DFT results

Task: estimate the transition-state theory on rev-vdW-DF2//r2SCAN+rVV10 result for RuO4 adsorbed on a full inhibitor layer of pivalic acid (bound by tBuCOOH → C5H9O2* + ½ H2; 3.9 per nm²), less one molecule per cell, on bare TiN(100) (1.78 nm² cell) (remark: not checked against measurements; its electronic state is in doubt; with estimated vibrations).
Answer: molecular desorption activation energy from the local Arrhenius slope at 250 °C 3.53 eV, log10 of the rate coefficient for molecular desorption in s⁻¹ at 150 °C -24.2, log10 of the rate coefficient for molecular desorption in s⁻¹ at 250 °C -16.2 and log10 of the rate coefficient for molecular desorption in s⁻¹ at 350 °C -10.8

Task: estimate the transition-state theory on ωB97M-V//r2SCAN+rVV10 result for the etch step (*O)3Si(OH) + HF(g) → (*O)2SiF(OH) + *OH (HF breaking the Si-O back bond) on OH-covered amorphous SiO2 (4.1 nm⁻²) (site with one Si atom initially bonded to four O atoms (1.60, 1.63, 1.64, 1.64 Å), 1.45 nm² surface cell) (remark: r2SCAN+rVV10 missed its lab check on barriers; a higher saddle may lie on the way; one patch of a glass that a learned potential made; one site of one small amorphous model; the surface is metastable, as it has a lower form).
Answer: log10 of the rate of passing over the activation barrier in s⁻¹ per available site, gas reactant at 1 Torr, 25 °C -10.7, log10 of the rate of passing over the activation barrier in s⁻¹ per available site, gas reactant at 1 Torr, 250 °C -5.1, log10 of the rate of passing over the activation barrier in s⁻¹ per available site, gas reactant at 1 Torr, 600 °C -2.1, log10 of the unimolecular rate constant in s⁻¹ at 25 °C, adsorbed state to transition state -9.9, log10 of the unimolecular rate constant in s⁻¹ at 250 °C, adsorbed state to transition state -0.4 and log10 of the unimolecular rate constant in s⁻¹ at 600 °C, adsorbed state to transition state 4.7

Task: estimate the HISS result for a N_{i} center in β-Ga2O3 in C2/m, monoclinic (μ_tot(q = 0) = 1 μB, μ_tot(q = -1) = 0 μB, q = -1 in a metastable atomic configuration) (remark: such values missed their lab check).
Answer: E_rel (q = 0, from the q = -1 geometry) 1.45 eV, Huang–Rhys factor S for relaxation in charge state 0 from the geometry of charge state -1 43, effective vibrational quantum ħΩ at charge 0 along the generalized coordinate Q between charge states 0 and -1 29 meV, E_rel (q = -1, from the q = 0 geometry) 1.50 eV, Huang–Rhys factor S for relaxation in charge state -1 from the geometry of charge state 0 39 and effective vibrational quantum ħΩ at charge -1 along the generalized coordinate Q between charge states 0 and -1 34 meV

Q: What does optB88-vdW//r2SCAN+rVV10 give for tetrakis(dimethylamido)hafnium adsorbed on a full inhibitor layer of C6H6 (bound by C6H6 → C6H5* + ½ H2; 2.7 per nm²), less one molecule per cell, on bare tungsten(110) (1.48 nm² surface unit cell) (remark: not checked against measurements)?
A: The adsorption energy of the intact molecule, negative when bound is -1.09 eV.

Task: estimate the PBE0-D3(BJ) result for the gas-phase reaction SrEt2 → SrHEt + C2H4 (remark: not checked against measurements).
Answer: reaction enthalpy ΔH_r at T = 298 K 103.3 kJ/mol and ΔrS(298 K, 1 bar) 148 J/(mol K)

Task: estimate the r2SCAN result for an O atom (bonded to 2 In, 1 Ga and 1 Zn; 3.72 Å from the defect) at interstitial H (charge +1; as a hydroxyl; nearest metals Zn at 2.4 Å, Ga at 2.5 Å, Ga at 2.6 Å, In at 2.8 Å and In at 3.0 Å) in low-density non-crystalline InGaZnO4 (mass density 4.75 g/cm³) (remark: not checked against measurements; a learned potential made the glass; includes a lasting rearrangement of the glass; without the cell's charged background, about 0.2 eV higher per unit of positive charge; with the core hole its sign may differ).
Answer: O 1s binding energy shift in the initial-state approximation, relative to the O mean in the pristine film 0.97 eV and initial-state ΔBE(O 1s) vs. the same atom without the defect 0.25 eV

Q: What does r2SCAN+rVV10 give for W_6 cluster adsorbed on a freestanding MoS2 monolayer with a top-side S vacancy concentration of 1/16 (lowest-energy non-flat-lying structure) (remark: the program warned about an electronic state)?
A: The minimum W–W distance within the cluster is 2.35 Å, the nearest-neighbor distance to a surface S atom is 2.29 Å, the Bader charge transfer from the cluster to the support (positive when the cluster loses electrons) is 2.08 e, the cluster net spin magnetic moment from Hirshfeld analysis is 0.2 μ_B and the E_adh (vs. isolated cluster at its as-adsorbed geometry, positive if bound) is 9.79 eV.

Q: What does HSE06 give for nitrogen substituting for oxygen in amorphous gallium zinc oxide with Ga:Zn = 1:1 (fourfold O site in the pristine host, with Ga at 1.91 Å and Zn at 1.98, 2.00 and 2.02 Å) (remark: a learned potential made the glass; not checked against measurements, and a related check on crystals missed; a single hole may be bound too weakly; one site in one model)?
A: The donor ionization energy (0/+1) is 0.71 eV, the (−1/0) CTL below the CBM is 1.06 eV, the (0/+1) CTL above the VBM is 1.84 eV and the acceptor ionization energy (−1/0) is 1.49 eV.